First-principles data

monoclinic F₂OZn₂ [No. 15]; rev-vdW-DF2; net moment 0.0 μB/atom
monoclinic CaS₄SiSn [No. 4]; r2SCAN+rVV10; net moment 0.0 μB/atom
monoclinic Cr₂F₃Li₇O₆ [No. 12]; r2SCAN+U; net moment 0.0 μB/atom
tetragonal InNaPd₂ [No. 139]; DFT-PBEsol; net moment 0.0 μB/atom
hexagonal CoKO₂ [No. 194]; DFT-r2SCAN; net moment 0.0 μB/atom
YNiSi [I41md]; DFT-r2SCAN; net moment 0.0 μB/atom
tetragonal As₂IrRhSr [No. 119]; DFT-r2SCAN; net moment 0.0 μB/atom
PrRh3Si2 [Imma]; r2SCAN+rVV10 (remark: 4f moments left out); net moment 0.0 μB/atom